Relaxed structures from a DFT study of In on B's site at the As core of the 90° Shockley partial in BAs (F-43m)

They can include metastable forms and reference structures, such as a clean host or a free molecule. Learned potentials proposed many of the starting structures, and made any amorphous part.

The defect in the dipole's cell (As288B287In, charge -2), relaxed in r2SCAN:
576
Lattice="16.5858 -16.6472 0.0114 18.557 16.6472 -0.0169 0 0 13.5337" pbc="T T T"
As 17.332 -14.205 0.029
B 19.242 -13.498 0.027
As 13.296 -11.428 0.018
As 19.153 -11.43 0.019
B 15.246 -10.732 0.019
B 21.067 -10.714 0.012
As 9.286 -8.664 0.011
As 21.031 -8.666 0.009
As 15.206 -8.65 0.015
B 17.161 -7.966 0.014
As 22.959 -5.953 0.001
As 17.175 -5.89 0.013
B 24.898 -5.326 0.011
B 7.255 -5.166 0.01
B 13.264 -5.168 0.009
B 19.133 -5.208 0.01
As 24.906 -3.31 0.01
As 30.611 -3.194 0.017
As 7.188 -3.075 0.005
As 13.339 -3.083 0.01
As 19.212 -3.134 0.011
B 21.174 -2.459 0.006
B 3.213 -2.428 0.028
B 15.351 -2.414 0.011
As 32.306 -0.362 0.012
As 15.567 -0.34 0.024
B 17.55 0.348 0.008
B 30.33 0.316 0.018
B 0.996 0.355 0.043
As 23.75 2.321 0.002
As 17.794 2.42 0.012
As 29.997 2.406 0.017
As 6.494 2.488 0.008
As 12.064 2.554 0.025
B 19.787 3.111 0.01
B 31.942 3.137 0.01
B 14 3.178 0.01
As 14.077 5.229 0.009
As 19.894 5.188 0.008
B 16.021 5.905 0.007
B 21.879 5.869 0.01
B 27.855 5.867 -0.002
As 10.249 7.979 -0.009
As 16.051 7.966 0.007
As 21.908 7.957 0.007
B 12.184 8.652 0.012
B 17.993 8.662 0.005
B 23.876 8.657 0.006
As 12.166 10.699 0.021
As 17.972 10.734 0.005
As 23.858 10.753 0.003
B 14.089 11.397 0.003
B 19.911 11.433 0.005
As 19.835 13.51 0.007
B 15.92 14.192 0.006
As 2.993 -0.337 0.072
B 6.744 0.394 0.08
B 11.601 0.571 0.298
B 9.95 0.567 0.994
As 9.328 2.542 1.527
As 10.302 -3.002 1.591
B 7.364 5.965 1.644
As 14.413 -14.208 1.717
B 16.338 -13.499 1.718
As 16.24 -11.428 1.712
As 22.042 -11.4 1.695
B 12.299 -10.718 1.71
B 18.173 -10.735 1.709
As 18.132 -8.667 1.705
As 23.929 -8.653 1.678
As 12.261 -8.632 1.701
B 8.293 -7.956 1.708
B 20.068 -7.978 1.702
B 25.875 -8.004 1.696
B 14.226 -7.945 1.709
As 25.863 -5.977 1.703
As 14.235 -5.86 1.708
As 20.076 -5.92 1.702
As 8.29 -5.833 1.697
B 22.013 -5.256 1.696
B 27.776 -5.254 1.731
B 16.213 -5.187 1.708
B 10.28 -5.118 1.65
As 22.074 -3.203 1.697
As 27.74 -3.187 1.745
As 4.242 -3.101 1.72
As 16.29 -3.111 1.712
B 24 -2.567 1.698
B 29.668 -2.525 1.721
B 6.198 -2.363 1.732
B 12.383 -2.351 1.684
B 18.273 -2.429 1.705
As 24.181 -0.528 1.677
As 29.506 -0.477 1.728
As 18.454 -0.354 1.709
B 20.436 0.331 1.689
B 14.689 0.365 1.728
B 33.237 0.351 1.7
As 14.899 2.44 1.703
As 20.742 2.4 1.698
As 3.643 2.454 1.711
As 26.908 2.659 1.72
B 16.863 3.125 1.703
B 22.791 3.062 1.696
B 28.967 3.141 1.705
B 5.52 3.193 1.691
B 11.179 3.308 1.685
As 16.966 5.197 1.698
As 22.865 5.156 1.698
As 28.9 5.217 1.698
As 11.205 5.31 1.692
B 24.867 5.832 1.704
B 13.142 5.939 1.695
B 18.93 5.89 1.698
As 13.156 7.977 1.698
As 18.966 7.966 1.696
As 24.88 7.955 1.697
B 15.087 8.663 1.696
B 20.925 8.662 1.696
As 15.066 10.719 1.695
As 20.909 10.746 1.697
B 16.988 11.426 1.695
B 22.862 11.459 1.696
As 16.911 13.497 1.693
B 18.826 14.203 1.695
As 18.619 16.295 1.701
As 12.725 -0.281 1.769
B 3.969 0.376 1.774
As 6.035 -0.265 1.871
In 26.966 0.217 1.863
As 9.844 -0.235 3.03
B 8.351 3.277 3.25
B 9.402 -2.295 3.292
B 23.296 0.251 3.336
As 8.333 5.298 3.313
As 17.337 -14.204 3.411
B 19.245 -13.493 3.411
As 13.302 -11.427 3.402
As 19.154 -11.428 3.401
B 15.25 -10.732 3.404
B 21.072 -10.725 3.394
As 9.285 -8.663 3.402
As 15.209 -8.651 3.399
As 21.034 -8.672 3.392
B 17.163 -7.967 3.398
B 22.964 -7.992 3.379
B 11.258 -7.937 3.389
As 22.959 -5.957 3.387
As 17.176 -5.892 3.397
As 11.258 -5.823 3.372
B 24.901 -5.333 3.394
B 13.252 -5.152 3.401
B 19.133 -5.209 3.395
B 7.307 -5.105 3.399
As 24.892 -3.32 3.398
As 30.633 -3.201 3.401
As 13.306 -3.059 3.41
As 19.211 -3.137 3.394
As 7.295 -2.97 3.395
B 21.17 -2.463 3.387
B 3.196 -2.432 3.404
B 15.333 -2.406 3.408
As 21.335 -0.381 3.379
As 32.352 -0.36 3.405
As 2.974 -0.339 3.419
As 15.54 -0.332 3.447
B 30.392 0.325 3.376
B 1 0.356 3.4
B 11.787 0.397 3.444
B 17.54 0.35 3.418
As 23.751 2.327 3.393
As 17.795 2.423 3.396
As 30.012 2.41 3.389
As 12.026 2.482 3.373
As 6.471 2.557 3.397
B 13.976 3.143 3.391
B 19.79 3.113 3.388
B 31.953 3.14 3.391
As 14.065 5.208 3.385
As 19.897 5.192 3.388
As 25.849 5.158 3.441
B 16.014 5.892 3.388
B 21.884 5.876 3.385
B 27.859 5.868 3.397
B 10.253 5.969 3.376
As 10.252 7.992 3.385
As 16.047 7.957 3.385
As 21.916 7.969 3.385
B 12.19 8.652 3.385
B 17.989 8.656 3.387
B 23.891 8.677 3.386
As 12.178 10.692 3.392
As 17.97 10.729 3.385
As 23.885 10.788 3.383
B 14.1 11.392 3.393
B 19.907 11.429 3.386
As 19.827 13.505 3.385
B 15.938 14.191 3.389
B 26.786 -2.619 3.548
B 25.863 3.048 3.457
B 6.926 0.562 3.697
As 26.426 -0.678 4.119
B 8.569 0.558 4.405
As 9.19 2.522 4.928
As 10.288 -3.001 5.044
As 24.147 -0.59 4.977
B 7.372 5.951 5.032
As 14.417 -14.213 5.104
B 16.341 -13.502 5.105
As 16.242 -11.429 5.098
As 22.04 -11.392 5.093
B 12.292 -10.739 5.093
B 18.175 -10.735 5.095
As 18.134 -8.666 5.091
As 23.936 -8.658 5.066
As 12.256 -8.645 5.082
B 8.29 -7.954 5.093
B 14.223 -7.954 5.089
B 20.071 -7.977 5.085
B 25.873 -7.994 5.087
As 25.873 -5.967 5.094
As 14.236 -5.868 5.087
As 20.078 -5.919 5.087
As 8.288 -5.836 5.088
B 22.018 -5.256 5.081
B 27.818 -5.333 5.118
B 16.214 -5.193 5.089
B 10.273 -5.118 5.069
As 27.809 -3.314 5.148
As 22.057 -3.21 5.085
As 4.222 -3.12 5.088
As 16.297 -3.117 5.09
B 23.988 -2.608 5.085
B 29.667 -2.514 5.086
B 6.156 -2.367 5.085
B 18.281 -2.429 5.087
B 12.334 -2.344 5.123
As 18.476 -0.354 5.096
As 29.527 -0.412 5.059
B 20.449 0.336 5.075
B 33.282 0.35 5.087
B 3.848 0.371 5.126
As 14.884 2.44 5.092
As 20.737 2.408 5.078
As 3.64 2.46 5.093
B 16.858 3.121 5.085
B 22.771 3.082 5.065
B 28.981 3.097 5.1
B 5.524 3.212 5.094
B 11.129 3.177 5.06
As 11.177 5.235 5.062
As 16.964 5.196 5.081
As 22.856 5.174 5.077
As 28.891 5.185 5.085
B 13.122 5.902 5.074
B 18.93 5.886 5.08
B 24.846 5.883 5.098
As 13.147 7.952 5.074
As 18.965 7.963 5.078
As 24.87 7.98 5.086
B 15.086 8.64 5.077
B 20.924 8.655 5.078
As 15.072 10.695 5.074
As 20.904 10.738 5.076
B 16.993 11.417 5.078
B 22.854 11.446 5.075
As 16.926 13.49 5.076
B 18.841 14.201 5.081
As 18.663 16.297 5.09
As 5.799 -0.285 5.176
As 12.492 -0.256 5.245
B 14.57 0.372 5.15
As 27.018 2.347 5.152
B 27.6 0.301 5.37
As 8.674 -0.265 6.409
B 9.132 -2.325 6.668
As 21.394 -0.381 6.741
B 23.419 0.294 6.723
B 30.425 0.287 6.749
As 23.75 2.363 6.74
B 8.348 3.255 6.662
As 8.324 5.28 6.717
As 17.342 -14.204 6.8
B 19.249 -13.494 6.797
As 13.294 -11.441 6.788
As 19.159 -11.423 6.787
B 15.244 -10.736 6.789
B 21.074 -10.704 6.781
As 9.283 -8.673 6.784
As 15.205 -8.654 6.784
As 21.042 -8.652 6.777
B 11.256 -7.957 6.77
B 17.161 -7.966 6.783
B 22.978 -7.967 6.761
As 11.269 -5.85 6.753
As 17.175 -5.89 6.783
As 22.986 -5.92 6.771
B 24.935 -5.266 6.784
B 7.254 -5.164 6.779
B 13.261 -5.171 6.778
B 19.136 -5.205 6.779
As 24.969 -3.214 6.794
As 30.648 -3.225 6.765
As 7.187 -3.074 6.773
As 13.337 -3.085 6.779
As 19.213 -3.131 6.782
B 26.925 -2.597 6.849
B 21.179 -2.456 6.774
B 3.215 -2.428 6.797
B 15.349 -2.414 6.78
As 32.372 -0.375 6.768
As 3.003 -0.337 6.845
As 15.568 -0.339 6.795
B 17.553 0.349 6.78
B 1.015 0.355 6.819
B 6.742 0.394 6.848
As 17.795 2.421 6.778
As 30.014 2.368 6.789
As 6.493 2.487 6.776
As 12.063 2.553 6.791
B 25.833 3.027 6.772
B 19.79 3.112 6.773
B 31.951 3.127 6.786
B 14 3.178 6.775
As 25.848 5.143 6.767
As 14.078 5.227 6.772
As 19.892 5.189 6.774
B 10.251 5.942 6.751
B 16.021 5.904 6.772
B 21.877 5.869 6.772
B 27.845 5.851 6.769
As 10.253 7.971 6.758
As 16.053 7.964 6.772
As 21.906 7.959 6.772
B 12.198 8.619 6.774
B 17.994 8.66 6.771
B 23.872 8.665 6.776
As 12.192 10.648 6.784
As 17.975 10.731 6.771
As 23.855 10.758 6.772
B 14.107 11.37 6.762
B 19.913 11.431 6.772
As 19.839 13.508 6.775
B 15.948 14.178 6.766
As 27.28 -0.591 7.141
B 11.6 0.57 7.065
B 9.949 0.566 7.761
As 9.328 2.54 8.294
As 23.932 -8.654 8.445
B 10.278 -5.119 8.417
As 10.3 -3.003 8.359
As 29.497 -0.558 8.362
As 24.229 -0.406 8.442
B 7.365 5.964 8.41
As 14.42 -14.216 8.486
B 16.343 -13.5 8.487
As 16.243 -11.428 8.479
As 22.044 -11.399 8.462
B 12.26 -10.78 8.475
B 18.177 -10.73 8.477
As 12.237 -8.669 8.467
As 18.139 -8.659 8.472
B 8.29 -7.957 8.474
B 14.212 -7.966 8.475
B 20.079 -7.963 8.469
B 25.875 -8.009 8.46
As 25.873 -5.982 8.468
As 14.227 -5.872 8.475
As 20.094 -5.899 8.469
As 8.288 -5.833 8.464
B 27.813 -5.352 8.491
B 16.208 -5.193 8.475
B 22.042 -5.22 8.463
As 27.817 -3.336 8.524
As 22.11 -3.152 8.465
As 4.241 -3.1 8.49
As 16.288 -3.113 8.479
B 29.71 -2.591 8.467
B 24.064 -2.493 8.475
B 6.197 -2.362 8.5
B 12.382 -2.351 8.452
B 18.275 -2.429 8.473
As 18.476 -0.354 8.472
As 12.724 -0.281 8.536
B 20.481 0.334 8.458
B 26.187 0.292 8.526
B 33.246 0.343 8.47
B 3.972 0.376 8.547
B 14.687 0.366 8.495
As 26.739 2.316 8.496
As 14.9 2.442 8.47
As 20.748 2.405 8.463
As 3.646 2.454 8.481
B 28.88 2.974 8.467
B 16.864 3.126 8.47
B 22.788 3.068 8.463
B 5.521 3.193 8.459
B 11.179 3.304 8.452
As 28.833 5.117 8.46
As 16.966 5.198 8.466
As 22.862 5.161 8.462
As 11.207 5.305 8.458
B 24.862 5.841 8.471
B 13.146 5.928 8.463
B 18.93 5.889 8.465
As 13.164 7.959 8.466
As 18.965 7.966 8.465
As 24.876 7.961 8.464
B 15.091 8.655 8.465
B 20.924 8.66 8.464
As 15.073 10.711 8.466
As 20.908 10.745 8.465
B 16.994 11.419 8.464
B 22.86 11.462 8.465
As 16.919 13.487 8.463
B 18.831 14.199 8.465
As 18.627 16.292 8.475
As 6.036 -0.265 8.642
As 9.844 -0.235 9.796
B 8.351 3.275 10.017
B 22.968 -7.983 10.142
As 11.255 -5.83 10.136
B 9.402 -2.295 10.059
As 32.296 -0.378 10.134
B 30.284 0.297 10.131
As 29.981 2.375 10.146
As 12.027 2.482 10.14
B 31.933 3.118 10.147
As 8.332 5.295 10.079
B 10.252 5.963 10.141
As 10.253 7.984 10.149
As 23.883 10.79 10.15
As 17.337 -14.204 10.179
B 19.246 -13.492 10.179
As 13.287 -11.448 10.165
As 19.155 -11.427 10.168
B 15.24 -10.741 10.167
B 21.074 -10.722 10.16
As 9.281 -8.677 10.162
As 15.204 -8.659 10.164
As 21.038 -8.667 10.158
B 17.161 -7.969 10.163
B 11.25 -7.948 10.153
As 17.178 -5.892 10.162
As 22.97 -5.943 10.152
B 24.909 -5.31 10.15
B 13.249 -5.156 10.167
B 19.138 -5.204 10.159
B 7.306 -5.105 10.165
As 24.936 -3.283 10.157
As 30.637 -3.209 10.183
As 13.304 -3.061 10.176
As 19.22 -3.131 10.159
As 7.295 -2.97 10.162
B 26.851 -2.614 10.178
B 3.194 -2.432 10.174
B 15.332 -2.407 10.174
B 21.184 -2.448 10.156
As 26.603 -0.595 10.248
As 21.378 -0.373 10.164
As 2.971 -0.34 10.192
As 15.543 -0.333 10.208
B 23.358 0.29 10.162
B 0.993 0.355 10.175
B 11.786 0.397 10.211
B 17.547 0.35 10.179
As 17.798 2.422 10.162
As 23.73 2.353 10.185
As 6.472 2.555 10.164
B 25.821 3.016 10.206
B 13.977 3.143 10.161
B 19.794 3.111 10.158
As 25.845 5.134 10.178
As 14.065 5.208 10.157
As 19.896 5.19 10.155
B 27.842 5.845 10.156
B 16.014 5.892 10.158
B 21.884 5.872 10.156
As 16.046 7.958 10.158
As 21.915 7.968 10.153
B 12.199 8.624 10.157
B 17.989 8.655 10.158
B 23.888 8.682 10.151
As 12.191 10.65 10.167
As 17.968 10.728 10.158
B 14.1 11.382 10.164
B 19.905 11.427 10.156
As 19.825 13.503 10.157
B 15.937 14.181 10.155
B 6.927 0.561 10.466
B 8.57 0.558 11.173
B 27.522 0.283 11.749
As 9.191 2.522 11.696
As 23.932 -8.661 11.829
As 12.254 -8.648 11.845
B 20.07 -7.976 11.85
B 25.871 -7.998 11.845
As 25.864 -5.974 11.85
B 22.021 -5.247 11.844
B 10.273 -5.119 11.833
As 22.075 -3.193 11.846
As 10.289 -3.001 11.809
B 24.013 -2.588 11.846
As 24.249 -0.56 11.841
As 29.444 -0.415 11.847
B 20.449 0.335 11.846
B 33.214 0.346 11.847
As 26.995 2.334 11.848
B 28.958 3.092 11.848
B 11.129 3.178 11.827
As 11.177 5.236 11.83
As 16.965 5.195 11.85
As 28.883 5.18 11.843
B 7.371 5.949 11.796
B 13.121 5.903 11.849
B 18.93 5.885 11.848
B 24.846 5.877 11.844
As 18.965 7.962 11.847
As 24.87 7.976 11.842
B 20.924 8.654 11.847
As 20.904 10.737 11.845
B 16.986 11.422 11.849
B 22.854 11.445 11.843
As 18.625 16.294 11.85
As 14.399 -14.214 11.864
B 16.33 -13.506 11.867
As 16.237 -11.432 11.861
As 22.038 -11.393 11.859
B 12.285 -10.743 11.854
B 18.172 -10.737 11.859
As 18.132 -8.666 11.855
B 8.29 -7.957 11.853
B 14.222 -7.956 11.853
As 14.235 -5.87 11.851
As 20.08 -5.915 11.85
As 8.289 -5.838 11.851
B 27.804 -5.325 11.853
B 16.214 -5.193 11.853
As 27.78 -3.303 11.856
As 4.221 -3.12 11.856
As 16.298 -3.117 11.854
B 29.638 -2.506 11.858
B 6.156 -2.367 11.852
B 18.282 -2.429 11.851
B 12.334 -2.345 11.889
As 18.478 -0.354 11.855
As 5.799 -0.286 11.943
B 3.848 0.371 11.894
B 14.571 0.372 11.915
As 14.885 2.44 11.86
As 20.736 2.406 11.855
As 3.64 2.459 11.86
B 16.859 3.121 11.852
B 22.767 3.079 11.864
B 5.523 3.211 11.86
As 22.855 5.17 11.852
As 13.144 7.954 11.854
B 15.082 8.645 11.85
As 15.064 10.703 11.853
As 16.913 13.496 11.852
B 18.83 14.201 11.851
As 12.493 -0.257 12.01
As 26.494 -0.659 13.167
As 8.675 -0.265 13.175
B 9.133 -2.326 13.434
B 8.348 3.257 13.429
B 22.962 -7.988 13.524
B 11.262 -7.949 13.535
As 11.271 -5.846 13.517
B 26.813 -2.628 13.504
As 21.36 -0.379 13.528
B 23.336 0.242 13.52
B 25.851 3.039 13.512
As 25.848 5.153 13.509
As 8.323 5.283 13.484
B 10.25 5.949 13.518
